{"formula": "Ta3TiVC5", "sg": "I4mm, #107", "xc": "PBEsol", "elastic modulus C33 [GPa]": 712.6, "elastic modulus C44 [GPa]": 185.7, "ν_VRH": 0.215, "polycrystalline longitudinal elastic wave velocity v_l [km/s]": 7.456, "S-wave velocity of the polycrystalline material [km/s]": 4.490, "θ_D from elastic constants [K]": 677.5}
{"formula": "Au5Ag4Al", "sg": "P4/mmm, #123", "xc": "PBEsol", "elastic modulus C33 [GPa]": 158.7, "elastic modulus C44 [GPa]": 49.14, "ν_VRH": 0.407, "polycrystalline longitudinal elastic wave velocity v_l [km/s]": 3.544, "S-wave velocity of the polycrystalline material [km/s]": 1.401, "θ_D from elastic constants [K]": 185.3}
{"formula": "MoCuAl4", "sg": "P4/mmm, #123", "xc": "PBEsol", "elastic modulus C33 [GPa]": 158.7, "elastic modulus C44 [GPa]": 54.69, "ν_VRH": 0.379}
{"formula": "Pt2Cu3", "sg": "P4/mmm, #123", "xc": "HSE06", "elastic modulus C33 [GPa]": 173.1, "elastic modulus C44 [GPa]": 93.30, "ν_VRH": 0.363}
{"formula": "Co2NiGa3", "sg": "P4/mmm, #123", "xc": "PBEsol", "elastic modulus C33 [GPa]": 207.9, "elastic modulus C44 [GPa]": 114.8, "ν_VRH": 0.346, "polycrystalline longitudinal elastic wave velocity v_l [km/s]": 5.514, "S-wave velocity of the polycrystalline material [km/s]": 2.679, "θ_D from elastic constants [K]": 395.8}
{"formula": "Ti10Ga6C", "sg": "P-31m", "xc": "PBEsol", "elastic modulus C33 [GPa]": 187.5, "elastic modulus C44 [GPa]": 87.72, "ν_VRH": 0.260}
{"formula": "Ir4Ni5", "sg": "I4/mmm", "xc": "PBEsol", "elastic modulus C33 [GPa]": 404.4, "elastic modulus C44 [GPa]": 172.4, "ν_VRH": 0.301, "polycrystalline longitudinal elastic wave velocity v_l [km/s]": 5.435, "S-wave velocity of the polycrystalline material [km/s]": 2.902, "θ_D from elastic constants [K]": 419.9}
{"formula": "Cs2SnCl6", "sg": "P-3m1", "xc": "PBEsol", "elastic modulus C33 [GPa]": 14.00, "elastic modulus C44 [GPa]": 1.64, "ν_VRH": 0.309, "polycrystalline longitudinal elastic wave velocity v_l [km/s]": 2.140, "S-wave velocity of the polycrystalline material [km/s]": 1.125, "θ_D from elastic constants [K]": 119.7}
{"formula": "YCoRuGe2", "sg": "I-4m2, #119", "xc": "PBEsol", "elastic modulus C33 [GPa]": 234.6, "elastic modulus C44 [GPa]": 75.61, "ν_VRH": 0.283, "polycrystalline longitudinal elastic wave velocity v_l [km/s]": 5.539, "S-wave velocity of the polycrystalline material [km/s]": 3.046, "θ_D from elastic constants [K]": 398.4}
{"formula": "Sc3NiAu2", "sg": "P-3m1, #164", "xc": "PBEsol", "elastic modulus C33 [GPa]": 161.2, "elastic modulus C44 [GPa]": 36.46, "ν_VRH": 0.354, "polycrystalline longitudinal elastic wave velocity v_l [km/s]": 4.277, "S-wave velocity of the polycrystalline material [km/s]": 2.035, "θ_D from elastic constants [K]": 260.9}
{"formula": "CsHgBiF6", "sg": "P312, #149", "xc": "PBEsol", "elastic modulus C33 [GPa]": 17.62, "elastic modulus C44 [GPa]": 8.05, "ν_VRH": 0.359, "polycrystalline longitudinal elastic wave velocity v_l [km/s]": 2.365, "S-wave velocity of the polycrystalline material [km/s]": 1.109, "θ_D from elastic constants [K]": 130.6}
{"formula": "Ti4WCo3", "sg": "P4/mmm, #123", "xc": "PBEsol", "elastic modulus C33 [GPa]": 313.4, "elastic modulus C44 [GPa]": 58.76, "ν_VRH": 0.366, "polycrystalline longitudinal elastic wave velocity v_l [km/s]": 5.633, "S-wave velocity of the polycrystalline material [km/s]": 2.592, "θ_D from elastic constants [K]": 366.0}